GFN1-xTB (tight binding) gives ordered Ge0.75Si0.25 (P-3m1) (+0.8% strain applied along the [0001] axis) a strain energy of 0.538 meV per atom and a uniaxial stress σ (positive in tension) of 0.912 GPa.
SevenNet-l3i5 (machine-learned potential) predicts that YGe2NbO8 (I-4) (+1% strain applied along the [100] axis) has a strain energy of 0.788 meV per atom and a uniaxial stress σ (positive in tension) of 2.311 GPa.
PET-OMat-S (machine-learned potential) gives Zr2MoRu3Si3 (Amm2) (+2% strain applied along the [100] axis) a strain energy of 2.934 meV per atom and a uniaxial stress σ (positive in tension) of 3.043 GPa.
PET-OMAD-S+D3(BJ) (machine-learned potential) predicts that In4Ga2As3Sb3 (C2) (-1.2% strain applied along the [001] axis) has a strain energy of 0.538 meV per atom and a uniaxial stress σ (positive in tension) of -0.492 GPa.
MACE-MPA-0 (machine-learned potential) predicts that NbWAl10 (P312) (under biaxial strain of +1.5% in the (0001) plane, other dimensions fixed) has a strain energy of 6.661 meV per atom and a mean in-plane stress (negative in compression) of 4.386 GPa.
SevenNet-l3i5 (machine-learned potential) gives ordered Ga0.125Al0.875N (P3m1) ((0001) plane strained biaxially by -1.5%) a strain energy of 6.814 meV per atom and a mean in-plane stress (negative in compression) of -6.946 GPa.
DFT-PBEsol predicts that CsRbSnF6 (P3m1) ((10-10) plane strained biaxially by +1%) has a strain energy of 0.068 meV per atom and a mean in-plane stress (negative in compression) of 0.366 GPa.
DFT-PBE gives Ba4PbTi5O15 (P4/mmm) ((001) plane strained biaxially by +1.5%) a strain energy of 5.147 meV per atom and a mean in-plane stress (negative in compression) of 4.302 GPa.
SevenNet-0 (machine-learned potential) gives Li2IrO3 (C2/m) (+1% uniaxial strain along [001]) a strain energy of 0.188 meV per atom and a uniaxial stress σ (positive in tension) of 0.454 GPa.
DFT-PBEsol gives Cs4Au6S5 (P31m) (-1.5% strain applied along the [11-20] axis) a strain energy of 0.235 meV per atom and a uniaxial stress σ (positive in tension) of -0.154 GPa.
DFT-PBEsol predicts that alpha-quartz SiO2 (P3121) ((0001) plane strained biaxially by +0.75%) has a strain energy of 0.075 meV per atom and a mean in-plane stress (negative in compression) of 0.543 GPa.
DFT (LDA) predicts that rock-salt PbTe (Fm-3m) (+1% biaxial strain in the (001) plane, other dimensions held) has a strain energy of 2.720 meV per atom and a mean in-plane stress (negative in compression) of 1.327 GPa.